According to vdW-DF2, MgYGaS4 (Imma) has an onset of strong absorption (10 per μm) of 2.780 eV, a reflectance at 589 nm of 23.64 %, a refractive index at 589 nm of 2.889, an extinction coefficient at 589 nm of 0.096, a refractive index at 193 nm of 2.436 and an extinction coefficient at 193 nm of 1.760.
At the HSE06 level, an I substitutional on S (I_S) in SnS2 (Fd-3m, No. 227) (1 in 32) (remark: doubtful) shows a substitution energy of 0.97 eV.
According to LDA, a neutral Se monovacancy (V_Se) (site 3 of 5) in Sn3GeS3Se5 (P3m1, No. 156) (48-atom cell) (remark: doubtful) has a net spin moment of the cell of 0.195 μB and a largest spin moment on one atom of 0.048 μB.
At the SCAN+rVV10 level, a Pt substitutional on Ag (Pt_Ag) in Ag2Cu3Al8 (Cmmm, No. 65) (1 in 4) (remark: doubtful: it includes the strain energy of another functional's geometry) shows a substitution energy of -3.31 eV.
At the HSE06 level, LiFeAl2O6 (C2/m, No. 12) (remark: not the ground state) shows a volume of 10.2 Å³/atom.
According to PBEsol, a neutral Cu-on-P antisite defect (Cu_P) (site 1 of 3) in Sr2AgCu3P4 (P-4m2, No. 115) (30-atom cell) (remark: doubtful: it relaxed to a cell whose proportions differ from the given one's by over 8%) has a density of states within about 0.4 eV of the Fermi level of 0.306 states/eV per atom.
According to HSE12s, a Pb substitutional on As (Pb_As) (site 2 of 2) in Cs2Mo3As3 (P-6m2, No. 187) (1 in 12) has a density of states within about 0.4 eV of the Fermi level of 0.370 states/eV per atom.
At the PET-MAD-S 1.6 (machine-learned potential) level, TaW2Mo4 (I4mm, No. 107) (remark: without LO-TO splitting) shows a top optical phonon of 234 cm-1.
At the BEEF-vdW level, the (100) surface of ScNiSi3 (Cmmm) (3.8 Å film) shows a work function of 4.84 eV.
According to HSE06, MgHfSb (P4/nmm) (remark: doubtful: it includes the strain energy of another functional's geometry) has an energy of formation of -0.52 eV/atom.
According to r2SCAN, Ni2CuSn (Pmmm, No. 47) has a density of states within about 0.4 eV of the Fermi level of 0.549 states/eV per atom.
According to PBEsol, a Fe substitutional on Mn (Fe_Mn) (next to 12 Ni) in Mn2CoNi5 (P4/mmm, No. 123) (1 in 8) has a density of states within about 0.4 eV of the Fermi level of 1.232 states/eV per atom, a spin polarisation near the Fermi level of 15.29 %, a net spin moment of the cell of 36.95 μB and a largest spin moment on one atom of 3.028 μB.
At the SOGGA11 level, a neutral As-on-P antisite defect (As_P) in Hf2AsP (P63/mmc, No. 194) (32-atom cell) shows a density of states within about 0.4 eV of the Fermi level of 0.275 states/eV per atom.
According to r2SCAN+rVV10+SOC, a neutral Te self-interstitial (Te_i) in Y6ZnTe3S2 (C2/m, No. 12) (36-atom cell) (remark: doubtful: a label or description may not fit the structure that was computed) has a density of states within about 0.4 eV of the Fermi level of 0.427 states/eV per atom.
According to r2SCAN+rVV10, an Al substitutional on Ni (Al_Ni) in hexagonal perovskite BaNiO3 (1 in 6) has a substitution energy of -3.84 eV.
At the SG4 level, a neutral Te vacancy in Y10In3Te3 (P-62m) (32-atom cell, from the pure elements) (remark: doubtful: it includes the strain energy of another functional's geometry) shows a defect formation energy of 4.31 eV.